DFT results

We ran r2SCAN+U on Cs2SrU2O7 in I4/mmm and found that its 2p orbital population per O atom (occupied states) is 4.8 and its occupied O 2p band center relative to the valence band maximum is -2.88 eV.

We ran r2SCAN+U on Ra2CrF6 in Cmce and found that its 3d orbital population per Cr atom (occupied states) is 4.3, its occupied Cr 3d band center relative to the valence band maximum is -1.81 eV, its 2p orbital population per F atom (occupied states) is 5.8 and its occupied F 2p band center relative to the valence band maximum is -5.53 eV.

When Ca2AgAu4Sn3 in P-4m2 is calculated with DFT-r2SCAN, the 5p orbital population per Sn atom (occupied states) is 3.3 and the occupied Sn 5p band center relative to the Fermi level is -3.07 eV.

When ScIr2Ga4 in R-3m is calculated with DFT-r2SCAN, the 4p orbital population per Ga atom (occupied states) is 2.1 and the occupied Ga 4p band center relative to the Fermi level is -3.82 eV.

We ran DFT-r2SCAN on Ti10Ga3Sb3 in P-62m and found that its 5s orbital population per Sb atom (occupied states) is 1.5, its occupied Sb 5s band center relative to the Fermi level is -10.63 eV, its 5p orbital population per Sb atom (occupied states) is 3.7 and its occupied Sb 5p band center relative to the Fermi level is -3.99 eV.

When C3H5ClN2O in P2_1/c is calculated with r2SCAN+rVV10, the 2p orbital population per C atom (occupied states) is 2.7, the occupied C 2p band center relative to the valence band maximum is -5.00 eV, the 1s orbital population per H atom (occupied states) is 0.6, the occupied H 1s band center relative to the valence band maximum is -6.92 eV, the 2p orbital population per O atom (occupied states) is 4.5 and the occupied O 2p band center relative to the valence band maximum is -4.27 eV.

When K2Hg2Br5 in C2/m is calculated with r2SCAN+rVV10, the 3p orbital population per K atom (occupied states) is 6.0, the occupied K 3p band center relative to the Fermi level is -14.12 eV, the 5d orbital population per Hg atom (occupied states) is 10, the occupied Hg 5d band center relative to the Fermi level is -7.03 eV, the 4p orbital population per Br atom (occupied states) is 5.6 and the occupied Br 4p band center relative to the Fermi level is -3.29 eV.

When nickel perrhenate in C2/m is calculated with r2SCAN+U+rVV10, the 3d orbital population per Ni atom (occupied states) is 8.1, the occupied Ni 3d band center relative to the valence band maximum is -2.09 eV, the 5d orbital population per Re atom (occupied states) is 3.9, the occupied Re 5d band center relative to the valence band maximum is -4.66 eV, the 2p orbital population per O atom (occupied states) is 4.7 and the occupied O 2p band center relative to the valence band maximum is -2.52 eV.

We ran DFT-r2SCAN on Sr3Mg2In3 in Immm and found that its 5s orbital population per In atom (occupied states) is 1.6, its occupied In 5s band center relative to the Fermi level is -5.20 eV, its 5p orbital population per In atom (occupied states) is 3.1 and its occupied In 5p band center relative to the Fermi level is -1.43 eV.

When KPb2PuBr8 in P2/m is calculated with r2SCAN+U, the 3p orbital population per K atom (occupied states) is 6.0, the occupied K 3p band center relative to the valence band maximum is -12.37 eV, the 6s orbital population per Pb atom (occupied states) is 2.0, the occupied Pb 6s band center relative to the valence band maximum is -6.78 eV, the 6p orbital population per Pb atom (occupied states) is 1.3 and the 6d orbital population per Pu atom (occupied states) is 1.8.

We ran r2SCAN+rVV10 on La3NBr6 in Pbca and found that its 4p orbital population per Br atom (occupied states) is 5.3 and its occupied Br 4p band center relative to the valence band maximum is -2.05 eV.

When Cs2AgNp3S8 in P1 is calculated with r2SCAN+rVV10, the 5p orbital population per Cs atom (occupied states) is 6.0, the occupied Cs 5p band center relative to the valence band maximum is -8.33 eV, the 4d orbital population per Ag atom (occupied states) is 9.8, the occupied Ag 4d band center relative to the valence band maximum is -3.26 eV, the 6d orbital population per Np atom (occupied states) is 2.3 and the 5f orbital population per Np atom (occupied states) is 3.9.

We ran DFT-r2SCAN on MgTiAg2 in Fm-3m and found that its 3d orbital population per Ti atom (occupied states) is 3.1, its occupied Ti 3d band center relative to the Fermi level is -1.24 eV, its 4d orbital population per Ag atom (occupied states) is 9.8 and its occupied Ag 4d band center relative to the Fermi level is -5.31 eV.

When La2CuMnSe5 in Cmc21 is calculated with DFT-r2SCAN, the 5d orbital population per La atom (occupied states) is 1.8, the 4f orbital population per La atom (occupied states) is 0.2, the occupied La 4f band center relative to the Fermi level is -1.81 eV, the 3d orbital population per Cu atom (occupied states) is 9.6, the occupied Cu 3d band center relative to the Fermi level is -2.27 eV and the 3d orbital population per Mn atom (occupied states) is 5.3.

We ran r2SCAN+rVV10 on PtSc6I10 in P-1 and found that its 5d orbital population per Pt atom (occupied states) is 8.7, its occupied Pt 5d band center relative to the valence band maximum is -3.98 eV, its 3d orbital population per Sc atom (occupied states) is 1.8, its occupied Sc 3d band center relative to the valence band maximum is -2.47 eV, its 5p orbital population per I atom (occupied states) is 5.4 and its occupied I 5p band center relative to the valence band maximum is -3.86 eV.

When K2Li2CeSe4 in C2/m is calculated with r2SCAN+rVV10, the 3p orbital population per K atom (occupied states) is 6.0, the occupied K 3p band center relative to the valence band maximum is -13.08 eV, the 5d orbital population per Ce atom (occupied states) is 2.2, the 4f orbital population per Ce atom (occupied states) is 1.0, the occupied Ce 4f band center relative to the valence band maximum is -0.54 eV and the 4p orbital population per Se atom (occupied states) is 4.9.

We ran DFT-r2SCAN on AgSbOS in Pbcm and found that its 4d orbital population per Ag atom (occupied states) is 9.8, its occupied Ag 4d band center relative to the valence band maximum is -3.80 eV, its 5s orbital population per Sb atom (occupied states) is 1.7, its occupied Sb 5s band center relative to the valence band maximum is -7.53 eV, its 5p orbital population per Sb atom (occupied states) is 1.6 and its occupied Sb 5p band center relative to the valence band maximum is -4.44 eV.

We ran r2SCAN+rVV10 on Cs2P3 in Fmmm and found that its 5p orbital population per Cs atom (occupied states) is 6.0, its occupied Cs 5p band center relative to the valence band maximum is -9.47 eV, its 3p orbital population per P atom (occupied states) is 3.8 and its occupied P 3p band center relative to the valence band maximum is -3.38 eV.

When (H3O)CdCl3 in Pnma is calculated with r2SCAN+rVV10, the 3p orbital population per Cl atom (occupied states) is 5.6 and the occupied Cl 3p band center relative to the valence band maximum is -1.36 eV.

When FeNi5Pt6 in Immm is calculated with DFT-r2SCAN, the 3d orbital population per Fe atom (occupied states) is 6.4, the occupied Fe 3d band center relative to the Fermi level is -3.81 eV, the 3d orbital population per Ni atom (occupied states) is 8.7, the occupied Ni 3d band center relative to the Fermi level is -2.06 eV, the 5d orbital population per Pt atom (occupied states) is 9.0 and the occupied Pt 5d band center relative to the Fermi level is -3.74 eV.

We ran DFT-r2SCAN on Ti4In2CN in P-3m1 and found that its 3d orbital population per Ti atom (occupied states) is 2.8, its occupied Ti 3d band center relative to the Fermi level is -2.44 eV, its 5s orbital population per In atom (occupied states) is 1.2, its occupied In 5s band center relative to the Fermi level is -5.77 eV, its 5p orbital population per In atom (occupied states) is 2.3 and its occupied In 5p band center relative to the Fermi level is -3.09 eV.

We ran DFT-r2SCAN on Mn3FeAsP3 in Pm and found that its 4p orbital population per As atom (occupied states) is 3.6, its occupied As 4p band center relative to the Fermi level is -4.60 eV, its 3p orbital population per P atom (occupied states) is 3.7 and its occupied P 3p band center relative to the Fermi level is -4.71 eV.

We ran DFT-r2SCAN on ScIn2Ga in P4/mmm and found that its 4s orbital population per Ga atom (occupied states) is 1.2, its occupied Ga 4s band center relative to the Fermi level is -5.98 eV, its 4p orbital population per Ga atom (occupied states) is 2.1 and its occupied Ga 4p band center relative to the Fermi level is -3.31 eV.

We ran r2SCAN+rVV10 on Cs2Zn3S4 in Ibam and found that its 5p orbital population per Cs atom (occupied states) is 6.0, its occupied Cs 5p band center relative to the valence band maximum is -7.84 eV, its 3d orbital population per Zn atom (occupied states) is 10, its occupied Zn 3d band center relative to the valence band maximum is -5.84 eV, its 3p orbital population per S atom (occupied states) is 5.3 and its occupied S 3p band center relative to the valence band maximum is -1.78 eV.

When BaLaCuTe2Se in Cmcm is calculated with r2SCAN+rVV10, the 5p orbital population per Ba atom (occupied states) is 6.0, the occupied Ba 5p band center relative to the valence band maximum is -13.24 eV, the 5d orbital population per La atom (occupied states) is 2.0, the 4f orbital population per La atom (occupied states) is 0.2, the occupied La 4f band center relative to the valence band maximum is -1.27 eV and the 3d orbital population per Cu atom (occupied states) is 9.8.

We ran DFT-r2SCAN on Mg4NiPd2 in R-3m and found that its 3d orbital population per Ni atom (occupied states) is 9.1, its occupied Ni 3d band center relative to the Fermi level is -1.22 eV, its 4d orbital population per Pd atom (occupied states) is 9.7 and its occupied Pd 4d band center relative to the Fermi level is -3.32 eV.

We ran r2SCAN+rVV10 on RuBi4 in P4/nbm and found that its 4d orbital population per Ru atom (occupied states) is 7.6, its occupied Ru 4d band center relative to the Fermi level is -2.00 eV, its 6s orbital population per Bi atom (occupied states) is 1.9, its occupied Bi 6s band center relative to the Fermi level is -10.98 eV, its 6p orbital population per Bi atom (occupied states) is 3.0 and its occupied Bi 6p band center relative to the Fermi level is -3.12 eV.

We ran DFT-r2SCAN on Sc2CoInC in P4/mmm and found that its 5p orbital population per In atom (occupied states) is 2.6, its occupied In 5p band center relative to the Fermi level is -2.29 eV, its 2p orbital population per C atom (occupied states) is 3.5 and its occupied C 2p band center relative to the Fermi level is -3.48 eV.

When GeNF in Cmc2_1 is calculated with r2SCAN+rVV10, the 2p orbital population per F atom (occupied states) is 5.6 and the occupied F 2p band center relative to the valence band maximum is -3.51 eV.

We ran DFT-r2SCAN on LiBiS2 in R-3m and found that its 6s orbital population per Bi atom (occupied states) is 2.0, its occupied Bi 6s band center relative to the valence band maximum is -9.90 eV, its 6p orbital population per Bi atom (occupied states) is 2.1, its 3p orbital population per S atom (occupied states) is 4.9 and its occupied S 3p band center relative to the valence band maximum is -2.28 eV.

When La4As2PS in P2/m is calculated with r2SCAN+rVV10, the 5d orbital population per La atom (occupied states) is 1.9, the 4f orbital population per La atom (occupied states) is 0.2, the occupied La 4f band center relative to the Fermi level is -2.18 eV, the 4s orbital population per As atom (occupied states) is 1.5, the occupied As 4s band center relative to the Fermi level is -10.32 eV and the 4p orbital population per As atom (occupied states) is 3.8.

When ZnC6H2O4N2·2H2O in P-1 is calculated with r2SCAN+rVV10, the 2p orbital population per N atom (occupied states) is 3.4, the occupied N 2p band center relative to the valence band maximum is -4.67 eV, the 1s orbital population per H atom (occupied states) is 0.5 and the occupied H 1s band center relative to the valence band maximum is -6.74 eV.